Computed values

At the MS-PBEl level, the SrPt2CuGa(100) surface [I-4m2] (6.3-Å-thick slab) (remark: doubtful) shows a density of states within about 0.2 eV of the Fermi level of 0.379 states/eV per atom. According to HSE12, the Sb3Te2(10-11) surface [R-3m] (10.9-Å-thick slab) has a density of states within about 0.2 eV of the Fermi level of 0.175 states/eV per atom.